Calculated properties

1. FeAl (#123): r2SCAN elastic shear modulus 57 GPa, Young's modulus of elasticity 146 GPa; vs observed: FeAl (ordered bcc, Pm-3m): Young's modulus 263 GPa
2. hexagonal Sb2Te (P-3m1): r2SCAN formation energy per atom -0.1 eV atom⁻¹